Computed values

Within optB88-vdW//rev-vdW-DF2, the reaction C6H6* → cyclo[CCHCHCHCHCH]* + H* on Ir(211) (remark: not checked against measurements) is found to have an energy change of the surface reaction, each species adsorbed on its own of 0.28 eV.

Within r²SCAN with semicore states, a Ga atom (bonded to 4 O at 1.82 to 1.90 Å) in amorphous phase of In-Ga-Zn-O with 4:2:3 cation stoichiometry (defect-free, melt-quenched sample 6) (remark: such values missed their lab check; a learned potential made the glass; the sign means little, as η is near 1) is found to have a ⁷¹Ga C_Q of -13.8 MHz.

Within rev-vdW-DF2, the CCCC* → 2 C2* step on a slab of RuSi(110) (CsCl prototype) terminated by Ru/Si is found to have a transition-state C–C bond length for the bond being broken of 1.94 Å, an absolute value of the transition-state imaginary frequency, frozen slab of 483 cm^-1, a Q_ads^TS (Bader, net) of -3.28 e and a ZPE(TS) − ZPE(reactant state) of -0.07 eV.

Within r²SCAN+rVV10, a Si atom (bonded to 3 Cl and Si) of intact adsorbed Si2Cl6 on hydroxyl-terminated α-Al2O3(0001) at a bridging OH coverage of 15.3 nm⁻² (coverage 0.73 × 10¹⁴ cm⁻²) (remark: partly dissociated, with a bond stretched by over 18%; a bond of the surface opens) is found to have a distance from Si to its nearest bonded Cl neighbour of 2.03 Å, a longest Si-Cl bond distance of 2.07 Å, a Si–Si bond length of 2.36 Å and a height along the surface normal, measured from the adsorbate-free slab's topmost heavy atom of 3.4 Å.